First-principles data

HSE06 run on tetragonal zinc indium selenide in I-4, No. 82 finished: computed direct band gap = 1.95 eV; vs experiment: smallest direct gap 1.82 eV (thiogallate, 300 K, optical)